## first intermediate in the aqueous cleavage of the B-O bond of B(OH)2-OSi(OH)3 (a cluster model of borosilicate glass) by acid hydrolysis with H3O⁺, 4 further explicit waters, etchant at 1 mol/L, associative path; at this point: adduct
B3LYP-D4/C-PCM results
B-O bond distance (bond to the leaving group): 1.437 Å